[RPBE on rescaled PBEsol geometries] nickel (Ni) (Fm3̄m), Au impurity on the (111) surface, surface: unreconstructed (557), step type: A, terrace width: 12.0 Å, step length per Au: 7.3 Å, substitution site: mid-terrace Ni (top layer): magnetic moment of Au = 0.0 μB